Computed values

At the DFT-LDA level, stannic oxide (space group #225) (fixed PbO2 cell) shows an electronic density of states near the Fermi level (within about 0.2 eV) of 0.326 states/eV per atom and an average electron speed at the Fermi level of 1.639 10⁵ m/s.

At the SCAN+rVV10 level, zirconium pentatelluride (space group #63) (under uniaxial strain of -1.5% in the [001] direction) shows a volume per atom of 33 Å³ per atom.